Computed values

At the DFT (r2SCAN) level, WNi2P4 (space group P-6m2) shows an E_f of -0.35 eV/atom.